{"formula": "thermal cobaltocene/H₂O process depositing Co on Co(0001)", "case": "doses: 10 Pa for 2 s then 100 Pa for 10 s, with 5 s purges", "xc": "a mean-field microkinetic model on r2SCAN+rVV10//rev-vdW-DF2 (worse than guessing on published processes)", "remark": "this model missed its lab check; the model has no sink for the precursor's carbon, so any that stays limits growth; self-limited growth", "net Co deposition per ALD cycle at 400 °C [atoms/nm²]": 1.8}
{"formula": "non-crystalline In–Ga–Zn oxide with [In]:[Ga]:[Zn] = 1:4:1", "case": "metal with a share of the trapped electrons at an O vacancy (charge 0)", "xc": "LAK on r2SCAN geometries", "remark": "such values missed their lab check; a learned potential made the glass; some sites include a lasting rearrangement of the glass", "average absolute value of e²qQ/h (C_Q) for ⁶⁷Zn at 4 such sites occupied by zinc [MHz]": 26.9, "smallest absolute ⁶⁷Zn quadrupole coupling constant C_Q among 4 sites occupied by Zn [MHz]": 14.6, "⁶⁷Zn C_Q magnitude (max of 4 Zn sites) [MHz]": 44.1, "1σ scatter of absolute ⁶⁷Zn C_Q values over 4 sites occupied by Zn [MHz]": 14.5, "mean absolute ⁷¹Ga quadrupolar coupling constant C_Q over 44 sites where that atom is Ga [MHz]": 21.9, "smallest magnitude of the ⁷¹Ga quadrupole coupling constant C_Q over 44 sites where the metal is Ga [MHz]": 6.9}
{"formula": "alpha-Al₂O₃", "sg": "R3̄c, no. 167", "case": "Mg_Al–Mg_Al, charge 0, spin 1, about Ci symmetry, nucleus: Al with 6 O at 1.83 to 2.01 Å, 1.84 Å from the atom with the most spin, mean of 2 alike", "xc": "PBEsol on HSE06 geometries", "remark": "the isotropic part lacks core polarization", "²⁷Al isotropic hyperfine coupling constant [MHz]": -9.04, "axial part b of the aluminum-27 hyperfine interaction (A∥ = A_iso + 2b) [MHz]": 0.31}
{"formula": "thermal Ir ALD on Ir(100) using (MeCp)Ir(CHD) followed by H₂O", "case": "doses: 10 Pa for 2 s then 100 Pa for 10 s, with 5 s purges, chd: 1,3-cyclohexadiene", "xc": "a mean-field microkinetic model on RPBE//rev-vdW-DF2 (worse than guessing on published processes)", "remark": "this model missed its lab check; the precursor already loosens a ligand as it lands; the model has no sink for the precursor's carbon, so any that stays limits growth; self-limited growth", "net Ir deposition per ALD cycle at 300 °C [atoms/nm²]": 2.5, "net Ir deposition per ALD cycle at 400 °C [atoms/nm²]": 2.3}
{"formula": "amorphous SiO2 with 4.1 OH per nm²", "case": "etch step (*O)2SiF2 + HF(g) + NH3(g) → (*O)SiF3 + *OH + NH3(g) (HF breaking the Si-O back bond, with NH3 as the proton's relay), at a site where one Si atom starts bonded to F at 1.58, F at 1.58, O at 1.59, O at 1.61 Å, 1.45 nm² cell", "xc": "RPBE//r2SCAN+rVV10", "remark": "r2SCAN+rVV10 missed its lab check on barriers; a barrierless path may exist; a better way to the gas may need less; a higher saddle may lie on the way; one patch of a glass that a learned potential made; one site of one small amorphous model; the reference surface relaxed to a lower form; the saddle covers only a later part of the step; the surface is metastable, as it has a lower form", "highest overall barrier between any state and a later state, with the desorption step counted [eV]": 0.84}
{"formula": "rutile (TiO₂)", "case": "F_O–Al_Ti, charge -1, spin 1/2, about C1 symmetry, nucleus: Al with 5 O at 1.87 to 1.95 Å and 1 F at 1.91 Å, part of the defect, 3.48 Å from the atom with the most spin", "xc": "hybrid DFT (HSE06)", "²⁷Al quadrupolar coupling constant [MHz]": -5.01, "electric field gradient asymmetry parameter": 0.08, "spin-up minus spin-down electron count in the atom's Voronoi cell [electrons]": 0.000}
{"formula": "the transition state for diffusion of F into the Mo(111) surface", "case": "1.9 F atoms/nm², between its most stable site on the surface and that up to 2.15 Å deep", "xc": "rev-vdW-DF2", "height of F relative to the top atomic plane of the clean surface [Å]": -0.93, "d_min(F–Mo) [Å]": 1.99, "Bader charge on F [e]": -0.76}
{"formula": "monoclinic ZrO₂", "case": "Y_Zr–N_O, charge +1, spin 1/2, on the O site with 3 Zr at a mean 2.09 Å, about C1 symmetry, nucleus: Y with 6 O at 2.17 to 2.32 Å and 1 N at 3.02 Å, part of the defect, 3.02 Å from the atom with the most spin", "xc": "hybrid DFT (HSE06)", "remark": "the isotropic part lacks core polarization", "⁸⁹Y isotropic hyperfine coupling constant [MHz]": 0.09, "⁸⁹Y uniaxial hyperfine constant (A∥ − a_iso)/2 [MHz]": -0.09}
{"formula": "2H-CdSe (P6₃mc) doped with Al at 6.25% of the Cd sites (1.1×10²¹ Al per cm³)", "case": "periodic doping, neutral charge state, lattice vectors held at pristine r2SCAN+rVV10 values, SOC off", "xc": "TASK on r2SCAN geometries", "remark": "not checked against measurements; the Fermi level is uncertain", "Fermi level relative to the conduction band minimum [eV]": 1.338}
{"formula": "vitreous Ta₂O₅", "case": "reaction Ta-O + HBr → Ta-Br + H-O of one molecule with one Ta-O bond, attack on the Ta of an TaO5 unit at one 2.01 Å bond chosen for a low saddle point, leaving O shared by 3 Ta at 100° and 141° to that bond", "xc": "PBE0-D3(BJ) on r2SCAN+rVV10 geometries", "remark": "a learned potential made the glass; the attacked bond doesn't fully break", "theoretical electronic gap of the cell at k = 0 in the transition state (TS) [eV]": 4.72, "theoretical cell bandgap at the Γ point after the reaction [eV]": 4.51}
{"formula": "corundum-type Ga₂O₃", "case": "Alᵢ, +3 charge state, 1 × 10²⁰ defects per cm³, excluding scattering by free carriers, isotropic average", "xc": "PBEsol (partly with r2SCAN force constants) + T-matrix and Boltzmann transport", "remark": "the same calculation in r2SCAN missed its lab check on dopants that give free carriers; the defect's scattering is probably a little low", "κ_lat at 300 K with defect-induced IFC changes alone (defect mass set to zero) [W/m·K]": 11.4}
{"formula": "the aqueous cleavage of the Si-O bond of Si(NH2)2(OH)-OSiH3 (a cluster model of silicon oxynitride) by OH⁻ with N(CH3)4⁺", "case": "3 further explicit waters, etchant at 1 mol/L, its parts already together, associative path", "xc": "LC-ωPBE-D3(BJ)/SMD//B3LYP-D4", "remark": "this method missed its lab check", "ΔG_RC relative to isolated reactants (T = 25 °C) [kJ mol⁻¹]": -1.3, "free energy of the Si–O bond-forming transition state TS1 relative to the isolated reactants at 25 °C [kJ mol⁻¹]": 48.6, "ΔG_IM relative to the sum of the isolated reactants (adduct intermediate, T = 25 °C) [kJ mol⁻¹]": 15.8, "ΔG of TS2 vs. separated reactants (Si–O cleavage, 25 °C) [kJ mol⁻¹]": 41.4, "G_rel of the product complex (25 °C, reference: infinitely separated reactants) [kJ mol⁻¹]": -2.6}
{"formula": "GaAlAs2 (P-4m2) with Cd on 6.25% of the Al sites (6.8×10²⁰ cm⁻³)", "case": "ordered alloy, periodic array of neutral dopants, at the undoped r2SCAN lattice, no spin-orbit coupling", "xc": "HSE06 on r2SCAN geometries", "remark": "this method missed its lab check", "theoretical band gap change of the undoped host at the same hole concentration in a jellium background [eV]": -0.014, "upward shift of the absorption onset energy (pristine host, same hole density, uniform neutralising background) [eV]": 0.247, "optical effective mass of the undoped host with the same number of holes in a jellium background [m_e]": 0.468, "unscreened Drude plasma frequency of the pure host with equivalent jellium-compensated hole doping [eV]": 1.42}
{"formula": "F-precovered Ru(0001) (11.8 F per nm²) with adsorbed H₂O", "case": "A = 1.02 nm²", "xc": "rev-vdW-DF2", "closest O(ads)–Ru(surf) contact [Å]": 2.10, "O–H bond length in the adsorbate [Å]": 1.00}
{"formula": "HfSiO₄", "sg": "I4₁/amd, no. 141", "case": "Ni_Si", "xc": "hybrid DFT (HSE06)", "remark": "this method missed its lab check on levels", "FWHM at 300 K of the luminescence from electron capture by a centre of charge -1 [eV]": 0.72}
{"formula": "wurtzite AlN", "case": "Zn_Al–Y_Al, charge +1, spin 1, about C1 symmetry, nucleus: Zn with 4 N at 1.93 to 2.19 Å, part of the defect, 1.96 Å from the atom with the most spin", "xc": "PBEsol on HSE06 geometries", "⁶⁷Zn electric quadrupole coupling e²qQ/h [MHz]": 30.5, "spin-up minus spin-down electron count in the atom's Voronoi cell [electrons]": 0.097}
{"formula": "ordered Hf₀.₅Zr₀.₅O₂", "sg": "Pc, no. 7", "case": "W_Hf–C_O, polar orthorhombic phase, Hf and Zr in alternate (001) planes, charge 0, on the O site with 2 Hf at 2.04 to 2.13 Å and 1 Zr at 2.17 Å, atom: Hf with 6 O at 2.04 to 2.24 Å and 1 C at 2.28 Å, 2.3 Å from the defect", "xc": "PBEsol ΔSCF on r2SCAN geometries", "remark": "such values missed their lab check, which had only other elements; the frozen core may make Hf's shifts 10 to 20% too large", "Hf 4f binding energy shift with respect to the pristine bulk [eV]": -0.24}
{"formula": "Ir₆₀Ta₁₅N₂₅ in amorphous form", "case": "liquid-quenched", "xc": "r2SCAN on PBEsol geometries", "remark": "its elements have begun to separate, so it may depend on the cell's size; a learned potential made the glass", "approx. PDOS_Ir(E_F)/ΣPDOS(E_F) [%]": 87, "approx. PDOS_Ta(E_F)/ΣPDOS(E_F) [%]": 8, "approx. PDOS_N(E_F)/ΣPDOS(E_F) [%]": 5}
{"formula": "zinc-blende InP", "sg": "F-43m", "case": "B on In's site next to interstitial H, charge -1, atom: P with 3 In at 2.52 Å, 2.3 Å from the defect", "xc": "HSE06 ΔSCF on r2SCAN geometries", "remark": "such values missed their lab check, which had only other elements; one k-point can split like atoms by about 0.3 eV", "P 2p binding energy shift with respect to the pristine bulk [eV]": -0.86}
{"formula": "Al₂O₃ on InGa₃Zn₂O₈ (both amorphous)", "case": "O atom (bonded to 4 Al at 1.89 to 2.13 Å; 2.6 Å from the defect's centre; 1.9 Å into the amorphous Al2O3 from the interface) at an O vacancy (charge 0; 1.9 Å into the amorphous Al2O3 from the interface) in a stack", "xc": "HSE06 ΔSCF", "remark": "atoms' shifts narrowly missed their lab check; one small model of the interface", "defect-induced shift in the O 1s binding energy of the same atom [eV]": 0.66}
{"formula": "hydroxylated (1̄11) surface of monoclinic HfO₂ with 2.3 terminal OH/nm² and 2.3 bridging OH/nm²", "case": "band of the Hf-O stretch of OH bonded to two Hf (the lower in wavenumber of 2 such; one mode per cell) at the reacting site after the step O-H* + HfBr4 → O-HfBr3* + HBr, simulation cell of 1.3 nm²", "xc": "rev-vdW-DF2", "remark": "not checked against measurements; the product may have lower forms; less sure, as it couples to atoms that were held", "IR band intensity per simulation cell (electric field along the surface normal) [km/mol]": 6.5}
{"formula": "uncovered (111) face of copper", "case": "C atom (in a molecule with no bond to the surface; bonded to 2 H and 2 C) of intact adsorbed Si(nPr)Cl3, adsorbed at an areal density of 1.14/nm²", "xc": "PBEsol ΔSCF on r2SCAN+rVV10 geometries", "remark": "its lab check passed, but had no case like this; at best metastable, as a reacted form is lower", "C 1s binding energy (referenced to the Fermi level, calibrated to one measured line) [eV]": 284.93}
{"formula": "H₃PO₄-mediated scission of the Si–O bond of Si(CF₃)(OH)₂-OSiH₃, a cluster model of a low-κ film or a silane monolayer, in water", "case": "3 additional explicit H₂O, etchant at 1 mol L⁻¹, alternative pathway (associative) rather than the lowest found", "xc": "r2SCAN-D4/SMD//B3LYP-D4", "remark": "this method missed its lab check", "Gibbs free energy barrier at 25 °C (largest rise from the reactants or any preceding minimum) [kJ mol⁻¹]": 37.7}
{"formula": "cyclo[CCHCHCHCH] on the Sc/Si-terminated ScSi(010) surface (c < a < b setting)", "xc": "r2SCAN+rVV10//rev-vdW-DF2", "remark": "the same calculation in rev-vdW-DF2 missed its lab check", "formation energy ΔE_f with respect to gaseous CH₄ and H₂ [eV]": 5.50}